When an O atom (bonded to 2 In and 2 Zn; 2.96 Å from the defect) at an O vacancy holding two H (charge 0; as two H on metals; the missing O was bonded to 1 In, 1 Ga and 1 Zn; nearest metals Ga at 1.7 Å, Zn at 2.0 Å, In at 2.6 Å, Zn at 3.0 Å and In at 3.6 Å) in amorphous InGaZnO4 of low density (5.24 g/cm³) is calculated with DFT-r2SCAN (remark: not checked against measurements; a learned potential made the glass; includes a lasting rearrangement of the glass; with the core hole its sign may differ), the O 1s binding energy shift without final-state effects, relative to the O average in the defect-free film is -0.39 eV and the O 1s binding energy shift in the initial-state approximation, relative to the same atom without the defect is -0.07 eV.
When Ruddlesden-Popper Sr3Ti2O7 with 2 Ba for Sr in 2 formula units (lowest arrangement found, stress-free, space group I4/mmm, the ideal Ruddlesden-Popper cell's axes a ≤ b) is calculated with DFT (LDA) (remark: the same calculation in r2SCAN+rVV10 missed its lab check), the proportion of the ionic dielectric response along a arising from the soft phonon is 0.23 and the fraction of the b-axis ionic permittivity due to the soft mode is 0.23.
We ran binary-encounter-Bethe (BEB) theory on Hartree-Fock orbitals with an ωB97M-V threshold on gaseous AsOI (name: iodooxoarsenic) (remark: this method missed its lab check) and found that its total electron-impact ionization cross section at the peak is 9.68 Å².
We ran RPBE on O₂Zr in Pca2₁ (polar orthorhombic structure with a > c > b, (001) plane sheared in the [010] direction, all other stresses relaxed to zero) and found that its shear force per unit deformed area at 1.4% shear strain is 1.01 GPa, its shear force per unit deformed area at 3.5% shear strain is 2.49 GPa, its shear force per unit deformed area at 5.2% shear strain is 3.66 GPa, its shear force per unit deformed area at 6.1% shear strain is 4.22 GPa, its shear force per unit deformed area at 7% shear strain is 4.75 GPa and its shear force per unit deformed area at 8.8% shear strain is 5.52 GPa.
We ran DFT-r2SCAN on Al₃Ta in I4/mmm (TiAl3-type (D022) structure, pulled in tension along [001] under a constant hydrostatic pressure of 4 GPa, other stresses allowed to relax, with stress and strain zeroed at the pressurized state) (remark: past the first instability in r2SCAN) and found that its true tensile stress at 17.5% strain is 34.5 GPa, its true tensile stress at 20% strain is 36.1 GPa, its true tensile stress at 22.5% strain is 37.2 GPa, its true tensile stress at 25% strain is 37.6 GPa, its true tensile stress at 27.5% strain is 37.6 GPa and its true tensile stress at 30% strain is 37.1 GPa.
We ran r2SCAN+rVV10 on a surface O atom (bonded to 3 W, and to Mo of the adsorbate; 0.1 Å above the adsorbate-free surface's top heavy atom) beside reacted Mo(CO)6 (split into C5MoO5 (on O) and CO (on W)) on 0.5 ML O(3-fold hollow)/W(110)-(2×1) (adsorbate coverage of 0.88 per nm²) (remark: other products may be lower) and found that its shortest O–W bond length is 2.06 Å, its d_max(O–W) is 2.11 Å and its O–Mo bond length to the adsorbate is 2.24 Å.
We ran r2SCAN+rVV10 on single Re atom on Te-deficient freestanding monolayer 1H-MoTe₂, one Te atom removed from the top surface (at the highest point of the minimum-energy path through the sheet) (remark: the top is a crossing of two electronic states) and found that its sheet deformation energy is 0.29 eV.
We ran DFT-r2SCAN on a Ga atom (bonded to 4 O; 3.60 Å from the defect) at interstitial H (charge +1; as a hydroxyl; nearest metals Ga at 2.4 Å, Zn at 2.4 Å, Ga at 3.0 Å, Zn at 3.1 Å and Zn at 3.5 Å) in amorphous Ga-Zn-O with Ga:Zn = 1:1 (remark: not checked against measurements; a learned potential made the glass; without the cell's charged background, about 0.2 eV higher per unit of positive charge; with the core hole its sign may differ) and found that its Ga 1s binding energy shift without final-state effects, relative to the Ga average in the defect-free film is -0.23 eV and its Ga 1s binding energy shift in the initial-state approximation, relative to the same atom without the defect is 0.01 eV.
We ran DFT-r2SCAN on the (P_Si + V_Hf) complex in zircon-type HfO₄Si (charge -3, C2v symmetry, local vibrational mode: the 2nd highest of 2) (remark: may lie within the host's longitudinal optical band) and found that its KE(O)/KE(mode) for O at 1.50 Å from defect P (higher ratio of 2 such atoms) is 0.32, its fraction of the mode's kinetic energy on an O atom 1.50 Å from the defect's P (smaller fraction of 2 such atoms) is 0.31 and its fractional contribution of the defect's phosphorus atom to the kinetic energy of the mode is 0.20.
When a complex of vanadium at the Si position and a vacancy on the Si sublattice in 4H-CSi (hexagonal and quasi-cubic Si sites, net spin 0 μB at charge +1 and 1 μB at charge 0, metastable configuration at charge +1) is calculated with DD-r2SCAN + one-dimensional multiphonon theory with HSE06 coupling (remark: the same atoms are lower as another defect; the spin is unsure; may be a broken-symmetry spin state; such values missed their lab check badly, and real capture can be far faster), the direct multiphonon hole capture cross-section at 300 K, charge state 0 is 5.9e-15 cm².
We ran DFT-HSE06 on oxygen vacancy in amorphous In–Ta–O (In:Ta = 5:1) (average over 4 sites, each O site surrounded by 2 In + 1 Ta) (remark: a learned potential made the glass; not checked against measurements; the RPA puts such levels lower in energy; single trapped electrons weren't searched, and may be lower in hybrids; some of its traps are shallow in r2SCAN, and may ionise in a larger cell; at some sites another trap is over 1 eV lower) and found that its (2+/0) charge transition level below the CBM is -0.81 eV and its E_CBM − ε(+2/0), with any energy-lowering hop made in each charge state is -0.85 eV.
When the gas-phase reaction Hf(CH3)2Cp2 + Si(OH)3(Si(OH)3) → Hf(Si(OH)3)(CH3)2Cp + Si(OH)3(cyclo[CHCHCHCHCH]) (second reactant: a molecular model of an oxygen vacancy, which is an Si-Si bond; surface modeled: silica) is calculated with ωB97X-D3(BJ) (remark: another of the model's groups binds in the highest saddle, which may lie too low), the ΔS‡ (298 K, 1 bar, singlet path, vs. separated reactants) is -226.9 J/(mol K) and the change in zero-point energy on going from the free reactants to the singlet transition state is 4.9 kJ mol⁻¹.
When the reaction Al(CH₃)₂Cl* → Al(CH₃)Cl* + CH₃* on Al/Ni-terminated NiAl(110) precovered with 2.4 acac per nm² (1.64 nm² cell, acac: acetylacetonate) is calculated with harmonic transition-state theory on r2SCAN+rVV10//rev-vdW-DF2 (remark: the same calculation in rev-vdW-DF2 missed its lab check on clean surfaces' barriers; the saddle has no imaginary mode on a rigid slab; may be too fast, as any rise to the separated fragments isn't counted), the base-10 logarithm of the forward reaction rate constant in s⁻¹ at 200 °C is 7.0, the base-10 logarithm of the forward reaction rate constant in s⁻¹ at 300 °C is 7.9, the base-10 logarithm of the forward reaction rate constant in s⁻¹ at 400 °C is 8.6 and the common logarithm of the reaction probability per surface collision from the gas phase at 300 °C, layer blocking not included is -0.4.
When the Si_Y defect in cubic O₃Y₂ (Y site with 6 O ligands, mean bond length 2.28 Å, net spin moment 0 μB when the charge is -1 and 1 μB when it is -2, metastable geometry at charge -2) is calculated with HISS (remark: it has rearranged away from the named sites; from an extrapolated curve; such barriers missed their lab check, and real ones can be far lower), the classical activation energy for electron capture at charge -1, from the CC diagram is 0.28 eV and the electron capture barrier from Marcus theory (initial charge state -1) is 0.28 eV.
When interstitial In in Ta2N in P-31m is calculated with DFT-r2SCAN (remark: not checked against measurements), the dissolution energy of In, referenced to bulk In is 9.13 eV.
When a Si atom (bonded to 3 C at 1.75 to 1.80 Å; 3.6 Å from the defect's centre; 1.2 Å into the 4H-SiC from the interface at the Si face (0001) of 4H-SiC) at a C dangling bond (backed by three Si, a C adatom over a second-layer C) with N in place of the C (charge 0; 0.3 Å into the amorphous SiO2 from the interface at the Si face (0001) of 4H-SiC) in a stack of SiO₂ on the {0001} faces of 4H-SiC is calculated with PBEsol ΔSCF on HSE06 geometries (remark: atoms' shifts narrowly missed their lab check; one small model of the interface; atoms move off their sites; the frozen core made Si's shifts 12% too large in test molecules), the Si 2p core-level shift relative to the mean binding energy inside defect-free 4H-SiC is 0.32 eV, the initial-state term of the Si 2p XPS chemical shift, measured from the mean peak position within the 4H-SiC of the defect-free model is 0.52 eV and the screening contribution to the Si 2p binding-energy shift, referenced to the average peak position inside the 4H-SiC without the defect is -0.20 eV.
When RuSi in Pm-3m (under a constant hydrostatic pressure of 8 GPa, in tension along [111], other stresses relaxed, stress and strain counted from the hydrostatic state) is calculated with DFT-r2SCAN (remark: past the first instability in r2SCAN), the true tensile stress at 25% strain is 25.4 GPa, the true tensile stress at 27.5% strain is 25.2 GPa, the true tensile stress at 30% strain is 25.0 GPa and the true tensile stress at 32.5% strain is 24.6 GPa.
When the dissociation of Si₃H₈* into SiH₃SiH₂* and SiH₃* on the Si-terminated NbSi₂(101̄2) slab precovered by CH₃ at 7.8 per nm² (cell cross-section 1.53 nm^2) is calculated with optB88-vdW//rev-vdW-DF2 (remark: the same calculation in rev-vdW-DF2 missed its lab check on clean surfaces' barriers; the saddle has no imaginary mode on a rigid slab; the surface itself rearranges; the layer rearranges into a higher form than its reference, and a lower one may exist; may include a further rebuilding of the surface; it binds differently on the clean surface; the clean surface's value is doubtful; further bonds break past the saddle), the ETS(covered) − ETS(clean), both relative to the gas phase is 1.95 eV.
When the band of the bend of IrH bonded to 9 Ir (mixed with the skeletal bend at CH bonded to two C and Ir; the lower in wavenumber of 2 such; one mode per cell) at the reacting site before the step C5H5* + H* → CpH (earlier: CpH dissociates at a bond to H) on uncovered (111) face of iridium (supercell cross-section 1.0 nm²) is calculated with r2SCAN+rVV10 (remark: not checked against measurements), the surface-normal component of the infrared intensity per cell is 0.0 km/mol.
When the Mg_Sb defect in antimonselite (Sb₂Se₃) (4c site, 6-fold coordinated by selenium, average site–Se distance 2.95 Å) is calculated with DD-RSH-CAM (remark: this method missed its lab check), the upper limit of the stable charge-state range is 1 e and the lower end of the stable charge-state range is -1 e.
When an ordered monolayer of the alkene C13H24 (Ge-H* + R-CH=CH2 → Ge-CH2CH2R*, R = undec-10-enyl) on Ge(100)-(2×1), with one H on each dimer atom (3.13 molecules per nm², 1 per cell) is calculated with BEEF-vdW on rev-vdW-DF2 geometries (remark: this kind of calculation missed its lab check; such changes were mostly too negative), the work function change upon coating (vacuum level shift, no band bending) is -0.54 eV.
When the etch step (*NH)SiF(CH3)2 + H2O(g) → *NH2 + SiF(CH3)2(OH)(g) (H2O breaking the last Si-N back bond) on α-cristobalite SiO₂(101) surface with 4.9 single silanols/nm² (supercell cross-section 1.63 nm²) is calculated with HSE06-D3(BJ)//r2SCAN+rVV10, the theoretical energy gap Eg of the thin slab with its surface states prior to the reaction is 6.88 eV, the E_HOMO − E_vac of the slab before reaction is -7.91 eV, the lowest unoccupied level of the slab relative to the vacuum level before reaction is -1.03 eV, the theoretical Eg (thin slab with surface states, after the step, any gaseous product desorbed) is 6.97 eV, the E_HOMO − E_vac of the slab (after the step, any gaseous product desorbed) is -8.25 eV and the E_LUMO of the reacted slab (E_vac = 0, any gas product removed) is -1.29 eV.
When the Hg_Si defect in zinc-blende Si₀.₅Ge₀.₅ in F4̄3m (an ordered alloy, charge -1, spin 1/2, about Cs symmetry, nucleus: Si with 4 Ge at 2.40 Å, 5.97 Å from the atom with the most spin, mean of 2 alike) is calculated with DD-PBE0 on HSE06 geometries (remark: sensitive to the k-mesh; the isotropic part lacks core polarization), the ²⁹Si Fermi contact term is -8.15 MHz and the ²⁹Si anisotropic HFCC A_aniso (A∥ = A_iso + 2A_aniso) is -2.14 MHz.
We ran r2SCAN on HSE06 geometries on the (Ga_Al + V_N) complex in AlN (charge -2, spin 1/2, about Cs symmetry, nucleus: N with 3 Al at 1.85 to 1.86 Å and 1 Ga at 2.06 Å, 4.3 Å from the atom with the most spin, mean of 2 alike) (remark: in a test radical the isotropic part was over 25% off the all-electron value) and found that its isotropic hyperfine parameter A_iso of ¹⁴N is 9.78 MHz and its nitrogen-14 anisotropic hyperfine parameter (A∥ − a)/2 is 1.09 MHz.